SiO2 on Si(001), Si dangling bond (backed by three Si, a model of the Pb1 centre) near the interface, 0.6 Å into the Si from interface 2, total charge 0, reaction: Si-H + H2S → Si-SH + H2 / DFT (r2SCAN) (remark: one path at one site in one model; the reactants have a lower arrangement; not checked against measurements) / E_a (forward): 1.40 eV / ΔE_rxn: -0.46 eV
a C dangling bond (backed by three Si) near the interface of nitrided SiO2 on the polar faces of 4H-SiC, 0.9 Å into the 4H-SiC from interface 2, the C face, (000-1), of 4H-SiC against nitrided SiO2, total charge 0, reaction: C-H + H′2 → C-H′ + HH′ / hybrid DFT (HSE06) (remark: one path at one site in one model; this method missed its lab check) / E_a (forward): 2.54 eV / reverse barrier: 2.54 eV / ΔE_rxn: 0.00 eV